GGA-PBEsol gives cubic Er1 Li1 Rh2 [Fm-3m, no. 225] (compare: mixture) (remark: 4f levels left out) a PBEsol equilibrium volume of 15.39 Å^3/atom and an E_f (PBEsol) of -0.491 eV atom⁻¹.
GGA-PBEsol gives CsBiHf2O6 [Pmc21] (compare: mixture) a PBEsol equilibrium volume of 14.60 Å^3/atom and an E_f (PBEsol) of -2.661 eV atom⁻¹.